Calculations on a Zn atom (bonded to 4 O; 3.79 Å from the defect) at an O vacancy (charge 0; the missing O was bonded to 2 In and 1 Ga; nearest metals In at 1.7 Å, In at 1.8 Å, Ga at 2.2 Å, In at 3.6 Å and Zn at 3.8 Å) in a-In–Ga–Zn–O with cation ratio In:Ga:Zn = 10:1:1 with HSE06 on r2SCAN geometries (remark: such values missed their lab check; a learned potential made the glass; it may ionize in a larger cell) yield a ⁶⁷Zn NQCC (C_Q) of 30.9 MHz.

With optB88-vdW//rev-vdW-DF2, we obtain for the reaction SiH<sub>4</sub>* + Cl* → SiH<sub>3</sub>* + HCl* on Ru/Si-terminated CsCl-type RuSi(110) (remark: the same calculation in rev-vdW-DF2 missed its lab check; no saddle was found on the path; the top lies below the separated reactants or products) a forward barrier on the proposed reaction coordinate, measured from the reactants adsorbed apart from each other of 0.63 eV.

Calculations on the gas-phase reaction Si(CH2tBu)F3 → SiF3 + CH2tBu with ωB97M-V//PBE0-D3(BJ) yield a BDE at 298 K of 421.0 kJ/mol, a reaction Gibbs free energy at 298 K and 1 bar of 364 kJ/mol, a reaction Gibbs free energy at 500 K and 1 bar of 323 kJ/mol and a reaction Gibbs free energy at 700 K and 1 bar of 283 kJ/mol.

With r2SCAN+rVV10, we obtain for the reaction Hf(NMe2)4 → C8H23HfN4* + H* (by C-H scission; Hf(NMe2)4 = tetrakis(dimethylamido)hafnium) at a full inhibitor layer of acetic acid (bound by AcOH → C2H3O2* + H*; 3.2 per nm²), less one molecule per cell, on bare C54-TiSi2(001) (1.57 nm² cell) (remark: the slab has a lower form) a length of the reacting C–H bond in the transition-state structure of 2.03 Å, a length of the reacting H–Ti bond in the transition-state structure of 1.85 Å and a length of the reacting C–Si bond in the transition-state structure of 3.39 Å.

Calculations on gaseous NbF⁻ (quartet, anion of: niobium monofluoride) with ωB97X-D3(BJ) (remark: a ground state's spin is unsure) yield a net Hirshfeld charge on the Nb atom of -0.62 e, a net Hirshfeld charge on the F atom of -0.38 e, a Hirshfeld spin density on Nb of 2.95 and a Hirshfeld spin density on F of 0.05.

Calculations on the etch step (*C)3SiH + H2O(g) + H2O(g) → (*C)3Si(OH) + H2(g) + H2O(g) (H2O replacing H, with a second H2O as the proton's relay) on 4H-SiC(0001) with a monolayer of H (one on each outermost Si atom) (simulation cell of 0.98 nm²) with r2SCAN+rVV10 (remark: on the hexagonally stacked one of this polytype's two terraces; charges from the smooth valence density) yield a partial charge (Bader) on the reacting silicon at the transition state of 2.84 e.

Calculations on the gas-phase reaction SeH(NHMe) → Se + MeNH2 with r2SCAN-D4//PBE0-D3(BJ) (remark: not checked against measurements; the products need a change of spin) yield an enthalpy of activation at 298 K (one step) of 135.7 kJ/mol.

Calculations on HI on clean Ru(0001) (molecular adsorption, coverage 0.99 nm⁻²) with RPBE (remark: at best metastable, as a reacted form is lower in r2SCAN+rVV10) yield a shortest bond from adsorbate I to surface Ru of 2.75 Å.

With r²SCAN, we obtain for a Ga atom (bonded to 4 O at 1.81 to 1.88 Å) in amorphous In-Ga-Zn oxide (In:Ga:Zn = 1:3:2) (defect-free, quenched sample 1) (remark: such values missed their lab check; a learned potential made the glass) a NQCC C_Q for Ga-71 of 11.5 MHz and an asymmetry parameter η of the electric field gradient tensor of 0.61.

Calculations on the gas-phase electron-impact dissociative ionization e + RhF<sub>2</sub>(NH<sub>2</sub>) → RhF<sub>2</sub>⁺ + NH<sub>2</sub> + 2e with PBE0-D3(BJ)//ωB97X-D3(BJ) (remark: not checked against measurements; a ground state's spin is unsure) yield a thermochemical threshold E<sub>th</sub>(0 K) of 12.57 eV.

Calculations on V_O near the a-Al<sub>2</sub>O<sub>3</sub>/a-InGaZnO<sub>4</sub> interface (d = 1.5 Å from interface 1 into a-InGaZnO<sub>4</sub>, first shell 1 Ga / 2 In) with HSE06 (remark: one site in one model; the carrier is trapped on other atoms nearby; this method missed its lab check) yield an isotropic In-115 hyperfine coupling constant of the atom with the largest spin density, charge state +1 of 6196.1 MHz.

With LDA on r2SCAN+rVV10 geometries, we obtain for the 180° domain wall on (010) in polar orthorhombic (Pca21) HfO2 (with the tetragonal pattern kept and the polar layers in register, at +2% biaxial strain across the polar axis) (remark: not checked against measurements) an E<sub>DW</sub> of 325.7 mJ/m² and a rigid-wall hopping barrier for one step, O staying in its cation tetrahedron of 139.8 mJ/m².